DFT results

formula & system & method & remark & result \\
\hline
amorphous HfSiO4 & reaction Hf-O + H2S → Hf-SH + H-O of one molecule with one Hf-O bond, at one 2.02 Å bond picked as typical, with the attacked Hf bonded to 6 O, and the leaving O to 3 Hf at angles of 113° and 147° to the bond & PBE0-D3(BJ) on r2SCAN+rVV10 geometries & barely checked against measurements; a learned potential made the glass; other bonds change too; probably about 0.2 eV too low, to judge by coupled cluster on molecules; the search is unsure in glasses with a metal; the attacked bond doesn't fully break; includes a lasting rearrangement of the glass & E$_{TS}$ (vs. free gas + empty glass) 1.35 eV \\
(0001) face of beta-Si$_3$N$_4$ carrying 6.0 OH and 6.0 NH groups per square nanometer & etch step (*N)SiF3 + HF(g) + H2O(g) → *NH + H2O(g) + SiF4(g) (HF breaking the last Si-N back bond, with H2O as the proton's relay; once the site has reacted with 2 HF), A$_{cell}$ = 1.50 nm² & RPBE//r2SCAN+rVV10 & r2SCAN+rVV10 missed its lab check on barriers; the reference surface relaxed to a lower form; the surface is metastable, as it has a lower form & ΔE‡ measured from the separated reactants 1.04 eV; reverse activation energy relative to the adsorbed products 2.23 eV \\